Task: estimate the DFT-PBEsol result for cubic Sn2Ir (311) in Fm-3m, #225 (9.6-Å-thick slab).
Answer: surface energy 1.30 J/m²

Task: estimate the HISS result for triclinic Nb5S2 in P-1, #2.
Answer: density of states within about 0.4 eV of the Fermi level 0.510 states/eV per atom

Task: estimate the DFT-PBEsol result for the (010) surface of NbFeP in Pnma (3.6 Å film).
Answer: surface energy 2.92 J/m²

Q: What does DFT-PBEsol give for neutral antisite arsenic on the tellurium sublattice (AsTe) (site 2 of 2) in triclinic Sc6GeAs2Te3 in P-1, #2 (36-atom cell, μi = μi(pure element))?
A: The defect formation energy is -0.04 eV.

Task: estimate the revTPSS result for cubic In3LiRu8Nb4 in Pm-3m, #221.
Answer: density of states within about 0.4 eV of the Fermi level 0.621 states/eV per atom

Task: estimate the DFT-HSE06 result for P substituting for N in La2ZnN2 in I4/mmm (1 in 10).
Answer: density of states within about 0.4 eV of the Fermi level 0.255 states/eV per atom

Task: estimate the DFT-r2SCAN result for ScIn2N3 in P-3m1.
Answer: lattice constant a 3.269 Å and lattice constant c 7.909 Å

Task: estimate the DFT-PBEsol result for hexagonal close-packed barium (0001) (7.1-Å-thick slab).
Answer: density of states within about 0.2 eV of the Fermi level 1.967 states/eV per atom

Q: What does BEEF-vdW give for orthorhombic In2NAs (110) in Pmc2_1, #26 (13.5-Å-thick slab)?
A: The electron affinity is 4.84 eV.

Task: estimate the DFT-r2SCAN result for Hg substituting for Ga in InGaWO6 in P-421m (1 in 4).
Answer: lattice constant a 4.735 Å, lattice constant c 9.372 Å, mean distance from the doped site to its 6 nearest neighbours 2.223 Å and change in volume per atom 3.244 %

Task: estimate the DFT-HSE06 result for rhombohedral GaHf2N (11-20) in R3m, #160 (9.5-Å-thick slab).
Answer: work function 3.38 eV

Q: What does DFT-r2SCAN give for tetragonal MnCu4Se4 in I-42m, #121?
A: The energy of formation is -0.35 eV per atom.

Task: estimate the r2SCAN+D3(BJ) result for a two-dimensional (2D) nanosheet of rhombohedral TeSe2 in R-3m, #166 (layer count 2).
Answer: cleavage energy 0.35 J/m²

Q: What does DFT-PBEsol give for Pb5Se4Te in Immm (remark: doubtful: the gap is so narrow that the bands may be crossed or inverted)?
A: The calculated smallest direct gap is 0.141 eV.

Task: estimate the PET-OMat-S+D3(BJ) (machine-learned potential) result for trigonal Zn2HgS3 in P3m1, #156.
Answer: energy of formation -0.62 eV per atom

Task: estimate the DFT-PBEsol result for trigonal RhHfP in P31m, #157.
Answer: density of states within about 0.4 eV of the Fermi level 0.457 states/eV per atom

Q: What does DFT-PBEsol give for orthorhombic GaIn3Sb2As2 in Amm2, #38?
A: The energy of formation is -0.07 eV per atom.

Q: What does DFT-r2SCAN give for an indium-on-zinc substitution (InZn) in tetragonal ZnAuZr2 in I4/mmm, #139 (substitution level 1/8)?
A: The density of states within about 0.4 eV of the Fermi level is 0.914 states/eV per atom.

Q: What does DFT-PBEsol give for the (010) surface of Mg2Cd2HgS5 in Cm (6.1 Å film)?
A: The surface energy is 0.50 J/m².

Task: estimate the DFT-HSE06 result for a platinum-on-gold substitution (PtAu) (site 1 of 2) in rhombohedral Au4RhBa8 in R-3m, #166 (substitution level 1/8).
Answer: density of states within about 0.4 eV of the Fermi level 0.623 states/eV per atom

Q: What does DFT-HSE06 give for trigonal IrRu2O6 (10-10) in P-3m1, #164 (11.9-Å-thick slab)?
A: The ionization potential is 6.20 eV.

Q: What does HSE12s give for the (0001) surface of Ir3Cu2 in R-3m (10.7 Å film)?
A: The calculated band gap is 0.00 eV.

Q: What does DFT-PBEsol give for hexagonal GaAl3CoRuSc3 in P-6, #174?
A: The volume is 16.3 Å³ per atom.

Q: What does DFT-r2SCAN give for the (11-20) surface of Al3BN2P2 in P3m1 (4.9 Å film)?
A: The mean distance to the nearest neighbour is 1.824 Å, the distance between the film's outermost nuclei is 4.385 Å and the shortest distance between two atoms is 1.404 Å.

Task: estimate the DFT-HSE06 result for orthorhombic MoZr2Ge6 (001) in C222, #21 (13.7-Å-thick slab).
Answer: work function 3.55 eV

Task: estimate the DFT-HSE06 result for the (11-20) surface of ZrNb2MoN4 in P3m1 (6.0 Å film) (remark: doubtful: it includes the strain energy of another functional's geometry).
Answer: surface energy 2.22 J/m²

Task: estimate the SevenNet-l3i5 (machine-learned potential) result for orthorhombic CoZr2Si in Pmc2_1, #26.
Answer: shear modulus (Hill average) 32.56 GPa, Young's modulus (Hill average) 90.94 GPa, Poisson's ratio (Hill average) 0.397, longitudinal speed of sound in a polycrystal 5.421 km/s, transverse speed of sound in a polycrystal 2.244 km/s and elastic Debye temperature 292.2 K

Q: What does vdW-DF2 give for monoclinic silver carbonate in P2_1/m, #11?
A: The energy of formation is -0.97 eV per atom.
Experiment gives it a formation enthalpy of -505.8 kJ/mol (298 K).

Q: What does PET-OMat-S (machine-learned potential) give for the neutral strontium vacancy (VSr) in tetragonal RhRuSr2Ge2 in P-4m2, #115 (24-atom cell, μi = μi(pure element)) (remark: doubtful: it relaxed to a cell whose proportions differ from the given one's by over 8%)?
A: The defect formation energy is 1.80 eV.

Task: estimate the DFT-HSE06 result for a sheet of Mo5Se8Te2 in Cm (1 layer).
Answer: calculated band gap 1.85 eV

Q: What does HISS give for neutral antisite nickel on the germanium sublattice (NiGe) (next to 3 Co and 7 Ni) in orthorhombic NiCoGe in Pmc2_1, #26 (24 atoms/cell)?
A: The density of states within about 0.4 eV of the Fermi level is 0.220 states/eV per atom, the spin polarisation near the Fermi level is 10.35 %, the net spin moment of the cell is 14.94 μB and the largest spin moment on one atom is 1.867 μB.

Task: estimate the DFT-PBEsol result for neutral antisite aluminum on the phosphorus sublattice (AlP) (4-fold site) in tetragonal AlNi4La2P3 in P-4m2, #115 (30-atom cell, μi = μi(pure element)).
Answer: defect formation energy 0.78 eV